indium tin sulfide InSnS<sub>2</sub> (space group #2); r2SCAN + spin-orbit coupling; valence-band spin splitting Δ<sub>v</sub>: 0.00 meV; spin-splitting parameter α of the valence band: 0.00 eV Å; conduction band spin-splitting energy: 0.00 meV; spin-splitting strength α in the conduction band: 0.00 eV Å
GaNpO<sub>4</sub>(OH)<sub>2</sub> (space group #2); r2SCAN + spin-orbit coupling; valence-band spin splitting Δ<sub>v</sub>: 0.00 meV; spin-splitting parameter α of the valence band: 0.00 eV Å; conduction band spin-splitting energy: 0.00 meV; spin-splitting strength α in the conduction band: 0.00 eV Å
GdFeO3-type BaZrS<sub>3</sub>; r2SCAN + spin-orbit coupling; valence-band spin splitting Δ<sub>v</sub>: 0.00 meV; spin-splitting parameter α of the valence band: 0.00 eV Å; conduction band spin-splitting energy: 0.00 meV; spin-splitting strength α in the conduction band: 0.00 eV Å
(C<sub>6</sub>H<sub>4</sub>O<sub>2</sub>)(C<sub>6</sub>I<sub>2</sub>F<sub>4</sub>) (space group #2); r2SCAN + spin-orbit coupling; valence-band spin splitting Δ<sub>v</sub>: 0.00 meV; spin-splitting parameter α of the valence band: 0.00 eV Å; conduction band spin-splitting energy: 0.00 meV; spin-splitting strength α in the conduction band: 0.00 eV Å
Ag<sub>4</sub>SiSe<sub>4</sub> (space group #8); r2SCAN + spin-orbit coupling; valence-band spin splitting Δ<sub>v</sub>: 31 meV; conduction band spin-splitting energy: 0.00 meV; spin-splitting strength α in the conduction band: 0.22 eV Å
K2AgClF6 (space group P-1); r2SCAN + spin-orbit coupling; valence-band spin splitting Δ<sub>v</sub>: 0.00 meV; spin-splitting parameter α of the valence band: 0.00 eV Å; conduction band spin-splitting energy: 0.00 meV; spin-splitting strength α in the conduction band: 0.00 eV Å
strontium magnesium nitride Sr<sub>2</sub>MgN<sub>2</sub> (space group #72); r2SCAN + spin-orbit coupling; valence-band spin splitting Δ<sub>v</sub>: 0.00 meV; spin-splitting parameter α of the valence band: 0.00 eV Å; conduction band spin-splitting energy: 0.00 meV; spin-splitting strength α in the conduction band: 0.00 eV Å
Ba<sub>2</sub>Bi<sub>2</sub>O<sub>2</sub>Se<sub>3</sub> (space group #12); r2SCAN + spin-orbit coupling; valence-band spin splitting Δ<sub>v</sub>: 0.00 meV; spin-splitting parameter α of the valence band: 0.00 eV Å; conduction band spin-splitting energy: 0.00 meV; spin-splitting strength α in the conduction band: 0.00 eV Å
PbUTe<sub>2</sub>O<sub>8</sub> (space group #14); r2SCAN + spin-orbit coupling; valence-band spin splitting Δ<sub>v</sub>: 0.00 meV; spin-splitting parameter α of the valence band: 0.00 eV Å; conduction band spin-splitting energy: 0.00 meV; spin-splitting strength α in the conduction band: 0.00 eV Å
C<sub>2</sub>H<sub>6</sub>O<sub>2</sub> (space group #19); r2SCAN + spin-orbit coupling; valence-band spin splitting Δ<sub>v</sub>: 1 meV; conduction band spin-splitting energy: 0.00 meV
Pd(NO<sub>3</sub>)<sub>2</sub>·2H<sub>2</sub>O (space group #14); r2SCAN + spin-orbit coupling; valence-band spin splitting Δ<sub>v</sub>: 0.00 meV; spin-splitting parameter α of the valence band: 0.00 eV Å; conduction band spin-splitting energy: 0.00 meV; spin-splitting strength α in the conduction band: 0.00 eV Å
Ba<sub>2</sub>P<sub>2</sub>O<sub>7</sub> (space group #1); r2SCAN + spin-orbit coupling; valence-band spin splitting Δ<sub>v</sub>: 0.00 meV; conduction band spin-splitting energy: 0.00 meV
rubidium tin sulfide Rb<sub>4</sub>SnS<sub>4</sub> (space group #218); r2SCAN + spin-orbit coupling; valence-band spin splitting Δ<sub>v</sub>: 0.00 meV; conduction band spin-splitting energy: 0.00 meV
strontium tin selenide Sr<sub>3</sub>SnSe<sub>4</sub> (space group #123); r2SCAN + spin-orbit coupling; valence-band spin splitting Δ<sub>v</sub>: 0.00 meV; spin-splitting parameter α of the valence band: 0.00 eV Å; conduction band spin-splitting energy: 0.00 meV; spin-splitting strength α in the conduction band: 0.00 eV Å
C3H10NO5P (space group P21/c); r2SCAN + spin-orbit coupling; valence-band spin splitting Δ<sub>v</sub>: 0.00 meV; spin-splitting parameter α of the valence band: 0.00 eV Å; conduction band spin-splitting energy: 0.00 meV; spin-splitting strength α in the conduction band: 0.00 eV Å
Rb<sub>2</sub>Ga<sub>2</sub>O(OH)<sub>6</sub> (space group #41); r2SCAN + spin-orbit coupling; valence-band spin splitting Δ<sub>v</sub>: 3 meV; conduction band spin-splitting energy: 0.00 meV